1. α-quartz SiO2 (No. 154), Ga_Si-N_O associate, most favourable atomic arrangement for each defect charge: HSE06 (remark: the supercell may bias an open shell's anisotropy; not checked against measurements) formation energy sensitivity to equibiaxial tensile strain in the (001) plane for the defect with charge 0, ∂E_form/∂ε -65 meV/%, dE_f/dε for uniaxial stress ∥ [100] (ε > 0 in tension, q = 0, min. over orientations) -57 meV/%, maximum ∂E_form/∂ε over orientations, uniaxial tension along [100] with lateral relaxation, charge state 0 -1 meV/%
2. monoclinic HfO2 (No. 14), Fe_i, net spin moment: 3 μB for charge +3, 4 μB for charge +2: r2SCAN (remark: the spin is unsure; a lower electronic state was found; such values missed their lab check) emission FWHM at 0 K for electron capture in charge state +3 0.61 eV